DFT results

monoclinic La4IrPd in #15 / r²SCAN / number of electrons in occupied 4d states per Pd atom 9.2 / occupied Pd 4d band centre relative to EF -3.69 eV
tetragonal ScCuAg in #129 / r²SCAN / wavelength of the reflectance dip 690 nm / minimum reflectance of the dip 46 %
orthorhombic Ca2AuSn in #38 / r²SCAN / DOS at the Fermi level 0.35 per eV per atom
Y4CoCr3O12 in P-1 / r2SCAN+U / modulus of rigidity 105 GPa / elastic modulus 269 GPa / Poisson's ratio σ 0.28 / calculated density 5.86 g cm⁻³ / bulk modulus (K) 204 GPa / A^U 0.15
monoclinic Y6SiS5 in #12 / r²SCAN / E_form -2.09 eV/atom
monoclinic CsInTe2 in #15 / r2SCAN+rVV10 / E_form -0.92 eV/atom
rhombohedral Nb3WTe7Se in #160 / r2SCAN+rVV10 / Nb spin moment magnitude (with SOC) 0.49 Bohr magnetons / total spin mag. moment incl. SO coupling 0.76 μB per formula unit
DyCu4Ag in F-43m / r²SCAN / interband ε2 at 0.5 eV 163 / interband ε2 at 0.75 eV 54 / interband ε2 at 1 eV 21 / interband ε2 at 1.25 eV 9.4 / interband ε2 at 1.5 eV 11 / interband ε2 at 2 eV 22